Computed values

Within r2SCAN, KScGeBr₃Cl₃ (space group P1, no. 1) is found to have a minimum optical phonon frequency ω_min at the Γ point (imaginary modes negative) of 22.86 cm⁻¹, an ε∞ (isotropic average) of 3.416 and a long-wavelength refractive index n∞ averaged over polarisation directions of 1.848.

Within PBEsol, CsCd₂BO₃Cl₂ (space group R32, no. 155) is found to have a theoretical band-gap energy of 2.6 eV.

Within PBEsol, TiPH (space group F4̄3m, no. 216) is found to have a theoretical band-gap energy of 0.0 eV.

Within LDA, Sn₂OFBr (space group Cmme, no. 67) (under +3.6% shear between [010] and [001]) is found to have a strain energy of 1.544 meV atom⁻¹ and a τ of 0.725 GPa.

CaSrGe (space group F-43m) was studied in r2SCAN, where its minimum optical phonon frequency ω_min at the Γ point (imaginary modes negative) equals 138.2 cm⁻¹, its mean phonon thermal conductivity κph at a temperature of 300 K equals 3.125 W m-1 K-1 and its mean κ_lat of the monoisotopic crystal at T = 300 K equals 3.159 W m-1 K-1.

Within PBEsol, KTlInNbTe₄ (space group I222, no. 23) is found to have an electron effective mass of 0.77 m_e.

Within PBEsol, AlIn3AsSb3 (space group Pmm2) is found to have a V/N of 31 Å3/atom.

Within PBEsol, CuRhO₂ (space group C2/m, no. 12) is found to have a stiffness matrix element C11 of 234.7 GPa, a stiffness matrix element C12 of 113.0 GPa, a stiffness matrix element C13 of 170.1 GPa, a stiffness matrix element C33 of 421.1 GPa and a stiffness matrix element C44 of 27.25 GPa.

MoZn3 (space group P4/mmm) (on the lattice of TaZn3) was studied in vdW-DF3-opt2, where its density of states within about 0.2 eV of the Fermi energy equals 0.790 states/eV per atom and its mean magnitude of the group velocity on the Fermi surface equals 3.569 10⁵ m/s.

Within PBEsol+D3(BJ), Al₈Si (space group I4/mmm, no. 139) (remark: doubtful: it includes the strain energy of another functional's geometry) is found to have a heat of formation of 0.0 eV atom⁻¹.

HfSnPt2Se8 (space group P2/m) was studied in r2SCAN+rVV10, where its minimum optical phonon frequency ω_min at the Γ point (imaginary modes negative) equals -62.68 cm⁻¹.

Ti₅In (space group P4/mmm, no. 123) was studied in rev-vdW-DF2 (remark: doubtful: it includes the strain energy of another functional's geometry), where its heat of formation equals 0.0 eV atom⁻¹.